Computed values

Within LDA (VWN), NiV4Zn in P4/mmm is found to have a density of states within about 0.2 eV of the Fermi level of 0.997 states/eV per atom.
Within r2SCAN+rVV10, Co3NiGeSi3 in R3 is found to have a density of states within about 0.2 eV of the Fermi level of 0.381 states/eV per atom.
SiW2 in I4/mcm was studied in rMS-RPBEl, where its density of states within about 0.2 eV of the Fermi level equals 0.579 states/eV per atom.
Ga2GeLi in P4/mmm was studied in WC, where its density of states within about 0.2 eV of the Fermi level equals 0.294 states/eV per atom.
Within r2SCAN+rVV10, Ag5Cu2 in C2/m (using the Pt2Ag5 cell parameters) is found to have a density of states within about 0.2 eV of the Fermi level of 0.270 states/eV per atom.
PtSr2Zn in R3m was studied in DFT-r2SCAN, where its density of states within about 0.2 eV of the Fermi level equals 0.548 states/eV per atom, its mean Fermi velocity equals 5.264 10⁵ m/s, its Drude plasma energy (mean over directions) equals 3.808 eV, its Drude plasma energy (in the basal plane) equals 3.885 eV, its Drude plasma energy (along c) equals 3.651 eV and its resistivity times mean free path, ρλ (mean over directions) equals 20.73 10⁻¹⁶ Ω m².
AgCu3Ni2 in P6/mmm was studied in r2SCAN+rVV10, where its density of states within about 0.2 eV of the Fermi level equals 0.569 states/eV per atom.
Within r2SCAN+rVV10, SV in Cm is found to have a density of states within about 0.2 eV of the Fermi level of 0.450 states/eV per atom and a mean Fermi velocity of 1.574 10⁵ m/s.
Within MS0, Hf2N in Pnnm is found to have a density of states within about 0.2 eV of the Fermi level of 0.435 states/eV per atom.
Within DFT-PBEsol, Cu4Ni in I4/m (using the PdCu4 cell parameters) is found to have a density of states within about 0.2 eV of the Fermi level of 0.465 states/eV per atom.
AsTe in I4/mmm was studied in PBEsol+SOC, where its density of states within about 0.2 eV of the Fermi level equals 0.362 states/eV per atom and its mean Fermi velocity equals 11.29 10⁵ m/s.
InV2 in I4/mmm (-1.5% [001] uniaxial strain) was studied in optB88-vdW, where its density of states within about 0.2 eV of the Fermi level equals 0.748 states/eV per atom, its mean Fermi velocity equals 3.297 10⁵ m/s, its energy relative to the unstrained cell equals 1.742 meV/atom and its uniaxial stress, positive in tension equals -2.333 GPa.